Compound  Space group  Theory  net spin moment [μB per atom]
triclinic C2 Cs1 K1 N2 S2  P1  r2SCAN  0.00